Formula & Space group & Case & Method & Remark & Result \\
\hline
orthorhombic YVCoAu & Amm2 & - & DFT (PBE) & - & density of states N(E) averaged over approximately E_F ± 0.2 eV 0.703 states/eV per atom; average v_F 2.299 10⁵ m/s \\
monoclinic NaCr2S4 & P2/m & - & DFT (r2SCAN) & - & density of states N(E) averaged over approximately E_F ± 0.2 eV 0.452 states/eV per atom; spin polarization ratio near the Fermi energy 87.94 %; largest single-site spin moment (m_max) 2.645 Bohr magnetons \\
orthorhombic TaZn2 & Cmmm & +0.8% uniaxial strain parallel to [001] & PW91 & - & density of states N(E) averaged over approximately E_F ± 0.2 eV 0.286 states/eV per atom \\
orthorhombic TaV2CN2 & Amm2 & under biaxial strain of -2.4% in the (001) plane & DFT-LDA & - & density of states N(E) averaged over approximately E_F ± 0.2 eV 0.570 states/eV per atom \\
tetragonal Cu6InSn & P4/mmm & fixed Ag6InSn cell & DFT (PBEsol) & doubtful & density of states N(E) averaged over approximately E_F ± 0.2 eV 0.392 states/eV per atom \\
L12 Pt3Sn & Pm-3m & under an applied pressure of 2 GPa & DFT-LDA & - & density of states N(E) averaged over approximately E_F ± 0.2 eV 0.286 states/eV per atom; average v_F 3.223 10⁵ m/s \\
orthorhombic HfPdSi4 & Amm2 & under an applied pressure of 4 GPa & DFT (PBE) & - & density of states N(E) averaged over approximately E_F ± 0.2 eV 0.487 states/eV per atom \\
ZrTiP2Cl2 & - & sheet, +1% biaxial strain in its plane & DFT (PBE) & doubtful & density of states N(E) averaged over approximately E_F ± 0.2 eV 0.105 states/eV per atom \\
TaZrSe4 & P2/m & - & PBE+D3(BJ) & - & density of states N(E) averaged over approximately E_F ± 0.2 eV 0.372 states/eV per atom \\
VWC & Pmn21 & +0.8% uniaxial strain along [100] & revPBE & - & density of states N(E) averaged over approximately E_F ± 0.2 eV 0.534 states/eV per atom \\
tetragonal WGeSi & I4mm & - & DFT (PBEsol) & - & density of states N(E) averaged over approximately E_F ± 0.2 eV 0.160 states/eV per atom; average v_F 4.934 10⁵ m/s; Voigt–Reuss–Hill shear modulus 167.3 GPa; Young's modulus E in the Hill approximation 396.8 GPa; elastic stiffness coefficient c11 385.1 GPa; elastic stiffness coefficient c12 134.4 GPa \\
orthorhombic AuTe2Cl & Cmcm & under an applied pressure of 0.5 GPa & DFT (PBEsol) & doubtful & density of states N(E) averaged over approximately E_F ± 0.2 eV 0.094 states/eV per atom \\